Relaxed structures from a DFT study of the aqueous cleavage of the Si-O bond of SiF3-OGa(OH)2(H2O) (a cluster model of a silicate of Ga) by water; 3 further explicit waters

They can include metastable forms and fragments. Learned potentials proposed many of the starting structures.

The reactants' complex (3 F, 1 Ga, 12 H, 8 O and 1 Si atoms, singlet), relaxed in B3LYP-D4 in a continuum of water:
25
pbc="F F F"
O 1.78 -1.982 -0.753
Ga 1.244 -0.497 0.179
O 2.383 0.391 1.311
O 0.677 0.883 -1.035
O -0.307 -1.038 1.049
Si -1.794 -0.658 1.336
F -1.986 0.286 2.609
F -2.696 -1.939 1.635
F -2.53 0.104 0.144
O -0.948 -0.102 -2.799
O 0.842 2.191 2.635
O -0.356 2.849 0.299
O -0.38 -2.69 -2.245
H 2.596 -1.839 -1.256
H 2.898 -0.213 1.868
H 0.041 0.549 -1.756
H 0.239 1.673 -0.564
H -0.807 -1.077 -2.659
H -0.684 0.068 -3.716
H 1.441 1.502 2.243
H 0.247 1.702 3.224
H -0.003 2.658 1.209
H -1.321 2.78 0.373
H -1.013 -3.086 -1.627
H 0.433 -2.513 -1.703

The products' complex (3 F, 1 Ga, 12 H, 8 O and 1 Si atoms, singlet), relaxed in B3LYP-D4 in a continuum of water:
25
pbc="F F F"
O 0.577 -3.987 -0.351
Ga -0.035 -2.277 -0.326
O 0.778 -1.258 -1.768
O 0.682 -1.236 1.114
O -1.844 -2.064 -0.436
Si 1.481 2.22 -0.266
F 2.982 2.813 -0.527
F 0.802 3.629 -0.93
F 2.19 0.79 0.36
O 0.762 1.276 -1.456
O -2.977 0.142 0.622
O 0.76 2.487 1.216
O -0.828 0.437 2.244
H 1.54 -4.028 -0.249
H 0.48 -1.477 -2.667
H 1.379 -0.597 0.822
H -2.603 -0.666 0.181
H 0.213 1.759 -2.094
H 0.769 -0.237 -1.667
H -3.055 0.804 -0.081
H 0.249 3.309 1.259
H -2.332 -2.883 -0.261
H -0.319 1.229 1.954
H 0.001 -0.623 1.621
H -1.652 0.436 1.688

An intermediate (3 F, 1 Ga, 12 H, 8 O and 1 Si atoms, singlet), relaxed in B3LYP-D4 in a continuum of water:
25
pbc="F F F"
O -1.621 1.429 0.886
Ga -1.431 0.041 -0.628
O -3.203 0.092 -1.088
O -1.091 -1.21 -2.29
O -0.569 -1.099 0.507
Si 0.864 -1.858 0.573
F 1.269 -1.178 2.111
F 0.631 -2.679 -0.977
F 0.909 -3.342 1.267
O 2.269 -1.167 -0.038
O 1.906 1.6 -0.125
O 0.597 1.416 2.331
O -0.221 1.307 -1.524
H -0.814 1.483 1.479
H -3.712 0.642 -0.475
H 0.655 1.795 3.221
H -0.465 -1.91 -1.973
H 2.453 -1.418 -0.955
H 0.645 1.48 -0.988
H 2.193 0.658 -0.09
H 1.555 1.764 0.778
H -1.891 -1.669 -2.595
H 0.84 0.465 2.41
H -1.818 2.335 0.596
H 0.049 1.02 -2.413

An intermediate (3 F, 1 Ga, 12 H, 8 O and 1 Si atoms, singlet), relaxed in B3LYP-D4 in a continuum of water:
25
pbc="F F F"
O 1.574 -1.977 -1.63
Ga 1.601 -0.673 -0.36
O 3.1 -0.441 0.637
O 1.105 0.907 -1.343
O -0.013 -0.879 0.713
Si -0.55 0 2.084
F -2.113 -0.573 1.807
F -0.526 -0.747 3.534
F 1.043 0.506 2.316
O -1.184 0.381 -2.468
O -1.746 -1.906 -0.957
O 0.613 2.964 0.175
O -1.016 1.593 1.943
H 1.993 -2.793 -1.318
H 2.857 -0.01 1.472
H 0.235 0.751 -1.842
H 0.961 1.731 -0.765
H -1.13 0.16 -3.411
H -1.457 -0.452 -2.019
H -2.653 -2.075 -0.655
H -1.443 -2.738 -1.356
H 0.037 2.575 0.875
H 1.4 3.288 0.64
H -1.958 1.732 1.768
H -0.731 -1.324 0.162

The products' complex (3 F, 1 Ga, 12 H, 8 O and 1 Si atoms, singlet), relaxed in B3LYP-D4 in a continuum of water:
25
pbc="F F F"
O 0.528 -3.477 -0.69
Ga 0.119 -1.7 -0.56
O -0.825 -0.62 -1.734
O 0.902 -0.854 1.074
O -1.573 -2.057 0.55
Si 0.552 2.519 -0.156
F 1.029 3.901 -0.894
F -0.177 3.439 1.063
F 1.394 1.652 -1.405
O 1.55 1.729 0.952
O 1.83 -0.964 -1.489
O -0.89 1.802 -0.546
O -2.247 0.347 1.38
H 1.339 -3.62 -1.199
H -1.769 -0.838 -1.721
H 1.215 0.101 1.02
H -1.92 -1.183 0.919
H 1.437 2.036 1.865
H 2.663 -1.191 -1.044
H 1.791 0.025 -1.518
H -0.833 0.997 -1.128
H -1.465 -2.663 1.302
H -3.187 0.581 1.357
H 0.348 -0.914 1.871
H -1.809 0.952 0.732

An intermediate (3 F, 1 Ga, 12 H, 8 O and 1 Si atoms, singlet), relaxed in B3LYP-D4 in a continuum of water:
25
pbc="F F F"
O 0.395 -2.027 -0.226
Ga 1.521 -0.549 -0.019
O 3.328 -0.371 0.237
O 1.633 -0.327 -2.089
O 0.267 0.944 -0.01
Si -1.396 1.165 -0.739
F -2.958 1.271 -1.345
F -1.097 2.799 -0.948
F -1.98 1.443 0.85
O 1.322 -0.703 2.023
O -1.03 -0.005 2.972
O -0.722 0.67 -2.248
O -1.769 -0.692 -0.384
H 0.549 -2.487 -1.065
H 3.805 -0.243 -0.595
H 2.304 0.31 -2.383
H 0.731 0.073 -2.323
H 1.98 -0.193 2.521
H 0.42 -0.454 2.398
H -1.622 -0.76 3.113
H -1.363 0.292 -2.865
H -2.302 -0.846 0.413
H 0.379 1.488 0.784
H -1.447 0.52 2.256
H -0.95 -1.318 -0.326

An intermediate (3 F, 1 Ga, 12 H, 8 O and 1 Si atoms, singlet), relaxed in B3LYP-D4 in a continuum of water:
25
pbc="F F F"
O 0.279 -2.015 0.06
Ga 1.499 -0.494 0.004
O 3.325 -0.549 0.029
O 1.338 -0.509 -2.027
O 0.283 0.979 -0.04
Si -1.452 1.132 -0.772
F -3.033 1.311 -1.343
F -1.163 2.801 -0.905
F -1.978 1.38 0.853
O 1.504 -0.488 2.046
O -0.862 0.131 2.97
O -0.78 0.841 -2.373
O -1.663 -0.615 -0.561
H -0.635 -1.532 -0.179
H 3.684 -0.515 -0.869
H 0.484 0.004 -2.294
H 1.294 -1.389 -2.435
H 2.17 0.092 2.45
H 0.607 -0.248 2.451
H -1.38 -0.657 3.192
H -0.587 1.662 -2.847
H -2.178 -1.005 -1.283
H 0.391 1.563 0.725
H -1.331 0.549 2.213
H 0.184 -2.43 0.934

An intermediate (3 F, 1 Ga, 12 H, 8 O and 1 Si atoms, singlet), relaxed in B3LYP-D4 in a continuum of water:
25
pbc="F F F"
O -0.211 -2.025 0.396
Ga 1.093 -0.472 0.445
O 2.646 -1.5 0.536
O 1.046 -0.239 -1.563
O -0.476 0.684 0.58
Si -2.052 0.955 -0.381
F -3.518 1.239 -1.199
F -1.782 2.638 -0.217
F -2.86 0.95 1.119
O 1.06 -0.498 2.538
O 2.191 1.32 0.598
O -1.133 0.951 -1.907
O -2.222 -0.797 -0.506
H 0.075 -2.755 -0.176
H 1.646 -1.175 2.92
H 0.156 0.249 -1.806
H 1.059 -1.078 -2.052
H 0.183 -0.653 2.927
H 3.088 -1.537 -0.324
H 1.824 2.063 0.088
H -0.975 1.848 -2.234
H -2.462 -1.078 -1.4
H -0.409 1.319 1.306
H 3.116 1.229 0.313
H -1.084 -1.636 -0.001
